Simulation summary

| formula | system | functional | remark | Arrhenius activation energy of molecular desorption (250 °C) [eV] | log10 of the prefactor of molecular desorption in s⁻¹ (250 °C) | log10 of the rate constant of molecular desorption in s⁻¹ (150 °C) | log10 of the rate constant of molecular desorption in s⁻¹ (250 °C) | log10 of the rate constant of molecular desorption in s⁻¹ (350 °C) |
|---|---|---|---|---|---|---|---|---|
| amorphous SiO$_{2}$ surface with an OH density of 4.1 nm⁻² | HfCl4 adsorbed on a full inhibitor layer of CF3COOH (bound by CF3COOH + OH* → C2O2F3* + H2O; 3.4 per nm²), 1.45 nm² periodic slab model | transition-state theory on r²SCAN+rVV10 | not checked against measurements; one patch of a glass that a learned potential made; the slab has a lower form; with estimated vibrations | 0.73 | 17.9 | 9.1 | 10.8 | 11.9 |